First-principles data

Within PBE, barium platinum selenide (BaPt2Se3) in P41212 (with the lattice vectors of BaPt2S3) is found to have a mean distance to the nearest neighbour of 2.533 Å and a mean distance from the Se site to its first shell of neighbours of 2.400 Å.
AlNbO4 in P-4m2 (on the lattice of GaNbO4) was studied in PBEsol, where its mean distance to the nearest neighbour equals 1.911 Å and its mean distance from the Al site to its 4 nearest neighbours equals 1.916 Å.
β-mercury sulfide in F-43m (with the lattice vectors of CdS) was studied in PBEsol, where its mean distance to the nearest neighbour equals 2.519 Å and its mean distance from the Hg site to its 4 nearest neighbours equals 2.519 Å.
ordered Ba0.5Sr0.5NbO3 in P4/mmm ((100) biaxial strain, ε∥ = +3%, ε⊥ = 0) was studied in PBE, where its mean distance to the nearest neighbour equals 2.245 Å, its shortest distance from O to its first shell of neighbours equals 2.049 Å and its longest distance from O to its first shell of neighbours equals 2.141 Å.